* CaCd2Ga2N4 in #8: DFT-PBEsol energy of formation -0.2 eV per atom
* Mn2CoSn in #216, +1.2% uniaxial deformation along [111]: DFT-PBEsol (remark: doubtful) computed band gap 0.0 eV
* 3R-niobium(IV) selenide: rVV10 density of states within about 0.4 eV of the Fermi level 0.759 states/eV per atom
* ScAg2Si2 in #139: DFT-HSE06 elastic constant C33 182.7 GPa, elastic constant C44 50.85 GPa, Poisson's ratio (Hill average) 0.322, longitudinal speed of sound in a polycrystal 5.237 km/s, transverse speed of sound in a polycrystal 2.685 km/s, elastic Debye temperature 345.0 K
* BeHg3S2Te2 in #160: DFT-PBEsol bulk modulus 53 GPa
* Y3In2Al in P4/mmm: DFT-PBEsol (remark: doubtful) Drude plasma energy (along c) 2.381 eV
* VPt2 in #63: DFT-PBEsol lowest optical phonon at the zone centre (negative if imaginary) 69.87 cm⁻¹
* InGa3P3Sb in #6: DFT (LDA) (remark: doubtful: it includes the strain energy of another functional's geometry) energy of formation -0.2 eV per atom